Calculated properties

Within DFT-r2SCAN, a Ga atom (bonded to 5 O; 3.83 Å from the defect) at an O vacancy (charge 0; the missing O was bonded to 1 In, 2 Ga and 1 Zn; nearest metals In at 1.2 Å, Ga at 1.7 Å, Ga at 2.3 Å, Zn at 2.6 Å and In at 3.6 Å) in amorphous phase of InGaZnO₄ (270 K/ps quench) (remark: not checked against measurements; a learned potential made the glass; with the core hole its sign may differ) is found to have a Ga 1s XPS binding energy shift (initial-state approximation) referenced to the mean of all Ga sites in the defect-free film of 0.19 eV and a Ga 1s BE shift (initial state only, same atom, defective minus pristine) of 0.10 eV.